Calculated properties

Q: What does DFT-LDA give for TiNi3Au2 (space group Cmmm)?
A: The mean density of states in a window of roughly ±0.2 eV centred on EF is 0.557 states/eV per atom.

Q: What does WC give for trigonal Sc₆O (space group No. 162)?
A: The mean density of states in a window of roughly ±0.2 eV centred on EF is 1.540 states/eV per atom.

Task: estimate the r2SCAN meta-GGA result for tetragonal CoFe₂Ge (space group No. 123).
Answer: mean density of states in a window of roughly ±0.2 eV centred on EF 0.632 states/eV per atom, mean Fermi speed 4.286 10⁵ m/s, electron spin polarization in an energy window around EF -45.93 % and largest on-site spin moment 2.900 Bohr magnetons

Q: What does DFT-LDA give for orthorhombic Al₂NiCo (space group No. 51)?
A: The mean density of states in a window of roughly ±0.2 eV centred on EF is 0.567 states/eV per atom.

Q: What does optB88-vdW give for tetragonal SnCu₂Ni₅ (space group No. 139)?
A: The mean density of states in a window of roughly ±0.2 eV centred on EF is 0.902 states/eV per atom.

Q: What does r2SCAN meta-GGA give for tetragonal PtNi₄Pd₄ (space group No. 139)?
A: The mean density of states in a window of roughly ±0.2 eV centred on EF is 1.136 states/eV per atom, the electron spin polarization in an energy window around EF is -76.69 % and the largest on-site spin moment is 0.989 Bohr magnetons.

Task: estimate the AM05 result for cubic palladium monogermanide (space group No. 216).
Answer: mean density of states in a window of roughly ±0.2 eV centred on EF 0.469 states/eV per atom and mean Fermi speed 9.111 10⁵ m/s

Task: estimate the WC result for orthorhombic Sn₃Rh₅ (space group No. 65) (-1.2% isotropic strain within the (001) plane).
Answer: mean density of states in a window of roughly ±0.2 eV centred on EF 0.583 states/eV per atom

Q: What does WC give for tetragonal NiMoTi₂ (space group No. 123)?
A: The mean density of states in a window of roughly ±0.2 eV centred on EF is 0.935 states/eV per atom and the mean Fermi speed is 2.918 10⁵ m/s.

Q: What does r2SCAN meta-GGA give for cubic PdHf₂Cr (space group No. 225)?
A: The mean density of states in a window of roughly ±0.2 eV centred on EF is 0.592 states/eV per atom, the Voigt–Reuss–Hill shear modulus is 62.00 GPa, the E_Hill is 165.3 GPa, the single-crystal elastic constant C11 is 273.0 GPa, the single-crystal elastic constant C12 is 110.8 GPa and the single-crystal elastic constant C44 is 51.74 GPa.

Task: estimate the r2SCAN meta-GGA result for cubic Ni₆NAsBi₂ (space group No. 225).
Answer: mean density of states in a window of roughly ±0.2 eV centred on EF 0.422 states/eV per atom

Q: What does MS-B86bl give for FeCoSe3 (space group Cmc21)?
A: The mean density of states in a window of roughly ±0.2 eV centred on EF is 0.343 states/eV per atom.

Task: estimate the r2SCAN meta-GGA result for monoclinic Sn₃AgAu₃ (space group No. 8) (-1% isotropic strain within the (100) plane).
Answer: mean density of states in a window of roughly ±0.2 eV centred on EF 0.351 states/eV per atom, energy difference ΔE with respect to the unstrained lattice 1.137 meV atom⁻¹ and mean in-plane stress (negative in compression) -0.878 GPa

Q: What does DFT (PBEsol) give for rhombohedral Hg₄SiGe₃ (space group No. 160)?
A: The mean density of states in a window of roughly ±0.2 eV centred on EF is 0.429 states/eV per atom.

Q: What does r2SCAN meta-GGA give for A15 niobium-germanium (space group No. 223) (-1% isotropic strain within the (111) plane) (remark: doubtful: the cells may differ in a second way, such as a distortion that only some of them made, so their differences needn't come from the stated change)?
A: The mean density of states in a window of roughly ±0.2 eV centred on EF is 1.241 states/eV per atom, the energy difference ΔE with respect to the unstrained lattice is 1.026 meV atom⁻¹ and the mean in-plane stress (negative in compression) is -2.082 GPa.

Q: What does r2SCAN+D3(BJ)-ATM give for monoclinic SnZrSSe₃ (space group No. 8)?
A: The mean density of states in a window of roughly ±0.2 eV centred on EF is 0.141 states/eV per atom.

Task: estimate the DFT (PBEsol) result for monoclinic Cu₉Ni (space group No. 8) (uniaxially strained by -1% along [001]).
Answer: mean density of states in a window of roughly ±0.2 eV centred on EF 0.381 states/eV per atom, energy difference ΔE with respect to the unstrained lattice 0.540 meV atom⁻¹ and σ_uniaxial (tensile > 0) -1.328 GPa

Q: What does mBEEF give for tetragonal AuRhMn₂Sb₂ (space group No. 115)?
A: The mean density of states in a window of roughly ±0.2 eV centred on EF is 0.372 states/eV per atom, the electron spin polarization in an energy window around EF is 33.62 % and the largest on-site spin moment is 4.166 Bohr magnetons.

Task: estimate the OFR2 result for tetragonal CuAg (space group No. 123) (uniaxially strained by -0.75% along [110]).
Answer: mean density of states in a window of roughly ±0.2 eV centred on EF 0.285 states/eV per atom, mean Fermi speed 10.02 10⁵ m/s, energy difference ΔE with respect to the unstrained lattice 0.206 meV atom⁻¹ and σ_uniaxial (tensile > 0) -0.469 GPa

Task: estimate the optB88-vdW result for rhombohedral GeIn₂Te₄ (space group No. 166).
Answer: mean density of states in a window of roughly ±0.2 eV centred on EF 0.238 states/eV per atom

Q: What does HSE06 hybrid DFT give for tetragonal Al₄Ga₃Ba₂Ge (space group No. 115) (+3% isotropic strain within the (001) plane)?
A: The mean density of states in a window of roughly ±0.2 eV centred on EF is 0.211 states/eV per atom and the mean in-plane stress (negative in compression) is 2.980 GPa.

Task: estimate the r2SCAN meta-GGA result for Ti3Cu2Ga3 (space group P-62m).
Answer: mean density of states in a window of roughly ±0.2 eV centred on EF 0.694 states/eV per atom

Task: estimate the r2SCAN+SOC result for orthorhombic niobium (space group No. 66).
Answer: mean density of states in a window of roughly ±0.2 eV centred on EF 0.983 states/eV per atom

Q: What does r2SCAN meta-GGA give for NbWCr2 (space group Fm-3m)?
A: The mean density of states in a window of roughly ±0.2 eV centred on EF is 0.602 states/eV per atom and the mean Fermi speed is 5.265 10⁵ m/s.

Q: What does HSE06 hybrid DFT give for tetragonal plutonium diselenide (space group No. 129) (+0.5% isotropic strain within the (001) plane)?
A: The mean density of states in a window of roughly ±0.2 eV centred on EF is 0.160 states/eV per atom, the electron spin polarization in an energy window around EF is 20.88 % and the largest on-site spin moment is 4.781 Bohr magnetons.

Task: estimate the SCAN result for Y3ZrIr2Rh2 (space group P4mm).
Answer: mean density of states in a window of roughly ±0.2 eV centred on EF 0.464 states/eV per atom

Q: What does DFT (PBEsol) give for tetragonal Al₄Ni₃Ru₂W (space group No. 99) (uniaxially strained by +3% along [110])?
A: The mean density of states in a window of roughly ±0.2 eV centred on EF is 0.633 states/eV per atom and the σ_uniaxial (tensile > 0) is 7.277 GPa.

Q: What does r2SCAN meta-GGA give for Ti2NbHfSi4 (space group Pmmm) (on the lattice of Ti2NbVSi4)?
A: The mean density of states in a window of roughly ±0.2 eV centred on EF is 0.481 states/eV per atom.

Q: What does N12-SX give for hexagonal tantalum phosphide (space group No. 187)?
A: The mean density of states in a window of roughly ±0.2 eV centred on EF is 0.105 states/eV per atom and the relative energy vs. the I41md polymorph is 0.780 meV atom⁻¹.

Task: estimate the PBEsol+SOC result for cubic Ru₃Si (space group No. 225).
Answer: mean density of states in a window of roughly ±0.2 eV centred on EF 1.355 states/eV per atom, largest on-site spin moment 0.908 Bohr magnetons and maximum on-site orbital magnetic moment (absolute value) 0.037 Bohr magnetons

Q: What does EV93 give for rhombohedral AlB₄NP₄ (space group No. 160) (at 20 GPa)?
A: The mean density of states in a window of roughly ±0.2 eV centred on EF is 0.201 states/eV per atom.

Q: What does HSE06 hybrid DFT give for WSi (space group P213) (+4.5% uniaxial strain along [111], other dimensions held)?
A: The mean density of states in a window of roughly ±0.2 eV centred on EF is 0.407 states/eV per atom.